Simulation summary

| formula | space group | system | method | remark | result |
|---|---|---|---|---|---|
| aqueous cleavage of the Zn-O bond of Zn(OH)(H2O)2-OGa(OH)2(H2O) (a cluster model of an oxide of In, Ga, Zn or Sn, such as IGZO or ITO) by HF with H3O⁺ | - | 3 further explicit waters, etchant at 1 mol/L, its parts already together, an alternative to the lowest path found, a path on which the metal first binds the new group | PBE0-D3(BJ)/SMD//B3LYP-D4 | this method missed its lab check; the metal has fewer neighbors than in many solids, so may react far more easily than its film; the metal may hold too few waters; ωB97M-V's barriers on metals are below measured ones; forms with a further bridge, which can be much lower, were left out | maximum Gibbs energy rise from the reactants or any minimum to a later transition state at 25 °C 30.7 kJ/mol |
| A-type La$_2$O$_3$ | - | F$_\text{O}$-Hf$_\text{La}$ pair, in its lowest form at each charge | HSE06 | not checked against measurements | relaxation volume at charge +2, Fermi level at the top of the valence band -4.9 Å3; relaxation volume in charge state +2 with the Fermi level at the conduction band minimum -3.3 Å3; dΔE_f/dε for (001) in-plane biaxial strain (positive in tension), q = +2, ε$_F$ = 0 at the VBM 78 meV/%; strain derivative of the defect formation energy for uniaxial stress along [100] (tensile strain positive), charge state +2, E$_F$ at the VBM, minimum over defect orientations -4 meV/%; strain coefficient of the formation energy (tension positive) for uniaxial loading along [100] with free lateral relaxation, most positive over orientations, charge +2, Fermi level at E$_V$ 49 meV/% |
| hexagonal NbSi$_2$ | P6$_2$22, hexagonal | ruthenium diffusing interstitially | r2SCAN | - | Bader charge of Ru in the lowest-energy configuration -2.36 e; local magnetic moment on Ru in the most stable configuration 0 μB; ground-state relaxation volume 21.2 Å3; shortest Ru-Si distance in the lowest-energy state 2.21 Å; shortest Ru-Nb distance in the lowest-energy state 2.73 Å |
| anatase TiO2 with 1 Be for Ti and 1 W for Ti in 16 formula units | - | lowest arrangement found, stress-free, space group P1 | DD-PBE0 on r2SCAN+rVV10 geometries | not checked against measurements | theoretical bandgap energy 3.50 eV |
| amorphous phase of In-Ga-Zn-O with 1:4:1 cation stoichiometry | - | Ga atom (bonded to 5 O; 2.40 Å from the defect) at interstitial H (charge +1; as a hydroxyl; nearest metals Ga at 2.4 Å, Ga at 2.4 Å, Ga at 2.7 Å, In at 3.1 Å and Ga at 3.1 Å) | LAK on r2SCAN geometries | such values missed their lab check; a learned potential made the glass | ⁷¹Ga quadrupolar coupling constant C_Q 13.1 MHz |
| theta-Al2O3 | C2/m | F on O's site next to Ga on Al's site, charge 0, spin 1/2, on the Al site with 4 O at a mean 1.77 Å and the O site with 3 Al at a mean 1.83 Å, about Cs symmetry, nucleus: Ga with 3 O at 1.87 to 1.89 Å, part of the defect and with the most spin | PBEsol on HSE06 geometries | this charge is never the stable one; the isotropic part lacks core polarization | isotropic hf interaction constant a of ⁶⁹Ga 4747 MHz; ⁶⁹Ga anisotropic hyperfine parameter b (A∥ = a + 2b) 55.7 MHz |
| HfZrO$_4$ | Pc, monoclinic | C$_\text{O}$ defect, on the O site with 2 Hf + 2 Zr neighbours at a mean 2.19 Å, net spin 1 μB at charge +3 and 0 μB at charge +2 | r2SCAN + one-dimensional multiphonon theory with HSE06 coupling | it has rearranged away from the named sites; the host also self-traps holes; such values missed their lab check badly, and real capture can be far faster | σ$_p$ (direct multiphonon, 300 K, q = +2) 1.6e-20 cm² |
| gaseous In(allyl)Me2 | - | name: (allyl)dimethylindium | binary-encounter-Bethe (BEB) theory on G0W0 levels//ωB97X-D3(BJ) | not checked against measurements | total cross section for ionization by electron impact at 10 eV 0.498 Å²; total cross section for ionization by electron impact at 12 eV 1.40 Å²; total cross section for ionization by electron impact at 15 eV 3.53 Å²; total cross section for ionization by electron impact at 20 eV 7.87 Å²; total cross section for ionization by electron impact at 30 eV 14.0 Å²; total cross section for ionization by electron impact at 50 eV 18.8 Å² |
| WO$_3$ with an amorphous structure | - | reaction W-O + H2 → W-H + H-O of one molecule with one W-O bond, at one 2.02 Å bond picked as typical, with the attacked W bonded to 5 O, and the leaving O to 2 W at an angle of 170° to the bond, at the transition state | r2SCAN+rVV10 | a learned potential made the glass; its cells are open ones, with large voids; reducing the cations instead may be far more favourable; the attacked bond doesn't fully break | distance between the attacked W and the leaving O 2.45 Å; d(W–H) between the attacked atom and the attacking atom from the molecule 1.84 Å; d(H_attacking–H_transferred) 1.54 Å; internuclear distance r from the migrating H to the leaving-group O 1.00 Å |
| normal Al-O bond close to the amorphous Al$_2$O$_3$/SnO(001) interface | - | 0.4 Å into the amorphous Al2O3 from interface 1, total charge 0, reaction: Al-O + H2O → Al-OH + H-O | HSE06+D3(BJ) | one path at one site in one model; may include a change elsewhere in the stack; not checked against measurements | initial-state energy on the reaction path, measured from the bare neutral site and isolated H$_2$O 0.79 eV; apparent activation energy relative to the separated neutral site and gas-phase H$_2$O 1.06 eV; relative energy of the final state (zero: separated neutral site and H$_2$O gas molecule) -0.38 eV |
| amorphous InGaZnO4 | - | In atom (neighbours O at 2.09, 2.14, 2.22, 2.22, 2.37 and 2.42 Å; nearest metal Ga at 3.03 Å; 4.07 Å from the defect) at an O vacancy with one H 2.9 Å away (charge 0; as H on metal; the missing O was bonded to 3 In and 1 Ga; the metals nearest to the vacant site are In at 1.8 Å, In at 2.2 Å, Ga at 2.2 Å, In at 3.4 Å and In at 3.6 Å) | HSE06 on r2SCAN geometries | a learned potential made the glass; it may ionize in a larger cell; this form is never the stable one in HSE06 | s-projected atomic spin population (PAW sphere) 0.002 electrons; atomic p spin population (PAW sphere) 0.001 electrons; n$_d$↑ − n$_d$↓ in the atom's PAW sphere 0.000 electrons |
| amorphous In-Ga oxide (In:Ga = 2:1) | - | Ga atom (neighbours O at 1.88, 1.89, 1.90 and 2.00 Å; H at 1.77 Å; nearest metal In at 2.96 Å; 1.77 Å from the defect) at interstitial H (charge -1; as H on metal; nearest metals Ga at 1.8 Å, In at 1.9 Å, Ga at 2.5 Å, Ga at 2.9 Å and Ga at 3.1 Å) | HSE06 on r2SCAN geometries | such values missed their lab check; a learned potential made the glass; usually not the lowest form at this charge | ⁷¹Ga quadrupolar coupling constant C_Q -11.5 MHz; asymmetry parameter η of the electric field gradient tensor 0.47 |
| gaseous WOCl4(thf) | - | name: tetrachlorooxo(tetrahydrofuran)tungsten | ωB97M-V//ωB97X-D3(BJ) | - | energy of the relaxed anion relative to the anion at the neutral geometry -0.26 eV |
| GaP | - | O$_\text{P}$-O$_\text{P}$ pair, charge +2, C2v symmetry, local vibrational mode: the 4th highest of 6 found about its light atoms, shared by the defect's O and O | r2SCAN | may lie within the host's longitudinal optical band | harmonic vibrational wavenumber 405 cm^-1 |
| monoclinic HfO2 | P21/c | In on Hf's site next to La on Hf's site, charge -1, spin 1/2, about C1 symmetry | DD-PBE0 on HSE06 geometries | this charge is never the stable one | net unpaired spin on all hafnium atoms combined -0.02 electrons; net unpaired spin on all indium atoms combined -0.01 electrons; net unpaired spin on all lanthanum atoms combined 0.02 electrons; net unpaired spin on all oxygen atoms combined 1.00 electrons |
| homogeneous gas reaction in which Pt(CH$_3$)$_2$(CO)$_2$ oxidatively adds CH$_4$ to afford PtH(CH$_3$)$_3$(CO)$_2$ | - | - | r2SCAN-D4//ωB97X-D3(BJ) | the same calculation in ωB97M-V missed its lab check on activation energies | enthalpy barrier at 298 K with respect to the free reactants on the singlet potential energy surface 219.3 kJ/mol |
| H-terminated Ge(110) (one H per surface Ge atom) | - | etch step (*Ge)(*GeH)2Ge(OH) + H2O(g) + NH3(g) → (*GeH)2Ge(OH)2 + *GeH + NH3(g) (H2O breaking the Ge-Ge back bond, with NH3 as the proton's relay), 1.36 nm² cell | r2SCAN+rVV10 | the saddle covers only a later part of the step | Ge-O distance at the transition state (a bond that the reaction forms) 1.79 Å; N-H distance at the transition state (a bond that the reaction forms) 1.02 Å; Ge-H distance at the transition state (a bond that the reaction forms) 1.71 Å; oxygen–hydrogen separation in the transition state for the bond that breaks 4.21 Å; nitrogen–hydrogen separation in the transition state for the bond that breaks 1.52 Å; scissile Ge–Ge bond length in the transition-state geometry 4.34 Å |
| Si(100)-(2×1) slab with one OH at the same end of every dimer in a row and one H at the opposite end | - | Cl atom (in Cl2S, which has no bond to the surface; bonded to S; one of 2 alike) of reacted SOCl2 (split into Cl2S (with no bond to the surface) and O (on Si)), coverage 0.85 per nm² | r2SCAN on r2SCAN+rVV10 geometries | the surface is metastable, as it has a lower form; other products may be lower; less sure, as electrons probably drifted into a level that the hole pulls down | final-state Bader charge of Cl, including the core-hole charge 0.24 e; Bader electrons gained by the adsorbate upon core-hole creation (overestimates the charge transfer) 0.29 |
| wurtzite AlN | P63mc | Mn on Al's site, net spin 4 μB at charge 0 and 5 μB at charge -1 | r2SCAN | such values missed their lab check | E$_{rel}$ (q = 0, from the q = -1 geometry) 0.75 eV; Huang–Rhys factor S for relaxation in charge state 0 from the geometry of charge state -1 11; ħΩ (charge 0, 0/-1 configuration coordinate) 62 meV; E$_{rel}$ (q = -1, from the q = 0 geometry) 0.79 eV; Huang–Rhys factor S for relaxation in charge state -1 from the geometry of charge state 0 12; ħΩ (charge -1, 0/-1 configuration coordinate) 60 meV |
| the aqueous cleavage of the Si-N bond of Si(SiH3)2(NH2)-NHSiH3 (a cluster model of silicon-rich nitride) by HF2⁻ | - | 3 further explicit waters, etchant at 1 mol/L, associative path | ωB97M-V/C-PCM//B3LYP-D4 | this method missed its lab check | complexation free energy at 25 °C (reactant complex minus separated reactants) 43.8 kJ/mol; relative free energy ΔG of the adduct IM1 at 25 °C (separated reactants taken as zero) -10.7 kJ/mol; Gibbs energy of the Si–F bond-forming transition state (TS2) at 25 °C measured from the reactants at infinite separation 35.2 kJ/mol; free energy of intermediate 2 (an adduct) with respect to the isolated reactants at 25 °C 3.4 kJ/mol; Gibbs free energy of the third intermediate (adduct) relative to the separated reactants at 25 °C 16.3 kJ/mol; relative Gibbs energy of TS4 (hydrogen transfer, 25 °C, separated reactants taken as zero) 31.1 kJ/mol |
| hexagonal Ti$_2$AlN | P6$_3$/mmc, hexagonal | one O atom captured by the Ti monovacancy, O next to 3 Al and 1 Ti | PBEsol on rescaled r2SCAN geometries | not checked against measurements | binding energy of interstitial oxygen to the vacancy excluding ZPE (positive for attraction) 0.13 eV; O–vacancy binding energy (relative to interstitial O, positive for attraction, with r2SCAN ZPE correction) 0.12 eV |
| amorphous SiO$_2$ bearing 1.4 free OH groups per nm² | - | ligand transfer O* + BF3 → O-BF2* + F*, which hands F to a top Si atom (originally bonded to 4 O), 1.45 nm² cell | r2SCAN+rVV10 | not checked against measurements; one patch of a glass that a learned potential made; the site is in a strained three-membered ring; the surface is metastable, as it has a lower form | adsorption energy before reaction (negative if bound) -0.57 eV; energy of reaction, separated reactants to product -1.99 eV |
| amorphous Al$_2$O$_3$ layer on beta-Ga$_2$O$_3$($\bar{2}$01) | - | O atom (bonded to 2 Al at 1.76 Å and 1 Ga at 2.27 Å; 2.1 Å from the defect's centre; 0.9 Å into the amorphous Al2O3 from the interface) at an O vacancy (charge +2; 1.0 Å into the amorphous Al2O3 from the interface) in a stack | HSE06 ΔSCF | atoms' shifts narrowly missed their lab check; one small model of the interface; the glass has partly ordered | defect-induced shift in the O 1s binding energy of the same atom 0.81 eV |
| H-terminated Si$_{0.5}$Ge$_{0.5}$(100)-(2×1) with one H per dimer atom | - | etch step (*Si)Si(OH)3 + H2O(g) → *SiH + Si(OH)4(g) (H2O breaking the last Si-Si back bond; once the site has reacted with 2 H2O), at the Si that starts bonded to O at 1.63, O at 1.64, O at 1.64 and Si at 2.35 Å, whose 2.35 Å bond breaks, 1.22 nm² cell | transition-state theory on HSE06-D3(BJ)//r2SCAN+rVV10 | r2SCAN+rVV10 missed its lab check on barriers; one random arrangement of the alloy | log10 of the forward rate per vacant site (s⁻¹) from the gas at a reactant partial pressure of 1 Torr and 25 °C -14.7; log10 of the forward rate per vacant site (s⁻¹) from the gas at a reactant partial pressure of 1 Torr and 250 °C -7.6; log10 of the forward rate per vacant site (s⁻¹) from the gas at a reactant partial pressure of 1 Torr and 600 °C -3.7; log10 of the rate constant in s⁻¹ for passage from the adsorbed state through the TS at 25 °C -10.2; log10 of the rate constant in s⁻¹ for passage from the adsorbed state through the TS at 250 °C -0.8; log10 of the rate constant in s⁻¹ for passage from the adsorbed state through the TS at 600 °C 4.3 |
| amorphous-state ZrF$_4$ | - | reaction Zr* + 4 F* + 2 Ga(NMe2)3(g) → Zr vacancy + ZrF2(NMe2)2(g) + 2 GaF(NMe2)2(g) at a top Zr atom (originally bonded to 6 F), 1.39 nm² cell | HSE06-D3(BJ)//r2SCAN+rVV10 | r2SCAN+rVV10 missed its lab check on which materials etch; one site of one small amorphous model | energy of the overall reaction per atom removed 3.55 eV |
| TiN(111) with NH adsorbed at 100% of the lattice positions that the next N atoms would occupy | - | F atom (bonded to Ti of the surface; one of 2 alike) of reacted ClF3 (split into ClF2 (on Ti) and F (on Ti)), coverage 1.08 per nm² | PBEsol ΔSCF on r2SCAN+rVV10 geometries | its lab check passed, but had no case like this; an idealized termination; other products may be lower | F 1s core-level binding energy relative to E$_F$ (calibrated against one experimental peak) 684.12 eV |
| rock salt Zn0.67Mg0.33O with Sc on 8.33% of the cation sites and compensating vacancies on 4.17% of the cation sites | - | stress-free, one quasi-random Zn26Mg16Sc4O48 cell | r2SCAN | the same calculation in r2SCAN+rVV10 missed its lab check | energy relative to the wurtzite-type (B4) structure -19.8 meV per formula unit |
| splitting of adsorbed SiCl$_4$ into adsorbed SiCl$_3$ and one chlorine adatom on Si-terminated CoSi$_2$(111) with silicon predeposited at an areal density of 16.1 atoms/nm² | - | 1.12 nm² cell | rev-vdW-DF2 | - | stretched Si-Cl bond length in the TS geometry (bond breaking) 2.23 Å; abs(ν$_{imag}$) at the TS, rigid slab 48 cm^-1; net charge on the adsorbate at the saddle point (Bader partitioning) -0.48 e; ZPE correction to the forward barrier -0.03 eV |
| attack of two HF on the Si–O bond of Si(OH)$_3$-OB(OH)$_2$ (borosilicate glass cluster model) in water | - | 3 further explicit waters, etchant at 1 mol/L, its parts already together, associative path | ωB97M-V/C-PCM//B3LYP-D4 | this method missed its lab check; in ωB97M-V/SMD it lies below a neighboring minimum, so is no barrier from that side | TS2 free energy referenced to the free reactants (H-transfer step, T = 25 °C) 29.7 kJ/mol |
| gaseous W(OMe)3 | - | name: trimethoxotungsten | binary-encounter-Bethe (BEB) theory on G0W0 levels//ωB97X-D3(BJ) | not checked against measurements | total cross section for ionization by electron impact at 8 eV 0.964 Å²; total cross section for ionization by electron impact at 10 eV 1.96 Å²; total cross section for ionization by electron impact at 12 eV 3.09 Å²; total cross section for ionization by electron impact at 15 eV 5.30 Å²; total cross section for ionization by electron impact at 20 eV 9.61 Å²; total cross section for ionization by electron impact at 30 eV 15.7 Å² |
| amorphous In-Ga mixed oxide with a molar In-to-Ga ratio of 1:2 | - | metal with a share of the trapped electrons at interstitial H (charge -1; with two electrons trapped on metals) | r2SCAN ΔSCF | not checked against measurements; a learned potential made the glass; without the cell's charged background, about 0.2 eV higher per unit of positive charge; some sites may ionize in a larger cell; some sites aren't minima in HSE06; most sites include a lasting rearrangement of the glass; most sites are probably less stable than at charge +1 | mean shift in In 3d core-electron binding energy (ΔCEBE) across 40 sites where the atom is indium, measured from that element's average in the defect-free film -0.41 eV; minimum In 3d core-level binding-energy shift over 40 In sites (relative to the In mean in the defect-free film) -0.95 eV; highest In 3d core-level shift among 40 In sites, relative to the mean In 3d binding energy of the defect-free film 0.30 eV; ΔE$_B$(In 3d) relative to the In average in the defect-free film (mean of the 6 sites coordinated to 3 O) -0.28 eV; ΔE$_B$(In 3d) relative to the In average in the defect-free film (mean of the 22 sites coordinated to 4 O) -0.42 eV; ΔE$_B$(In 3d) relative to the In average in the defect-free film (mean of the 10 sites coordinated to 5 O) -0.46 eV |
| amorphous In-Zn oxide (In:Zn = 1:5) | - | O atom (bonded to 3 In and 1 Zn; 3.15 Å from the defect) at an O vacancy (charge +2; the missing O was bonded to 3 In and 1 Zn; nearest metals In at 2.3 Å, In at 2.4 Å, In at 2.7 Å, Zn at 2.8 Å and Zn at 3.2 Å) | LAK on r2SCAN geometries | such values missed their lab check; a learned potential made the glass | ¹⁷O C_Q -2.37 MHz |